[TPSS] Li₂GeSSe₂ (Imm2) (remark: doubtful: it includes the strain energy of another functional's geometry): heat of formation = -0.82 eV per atom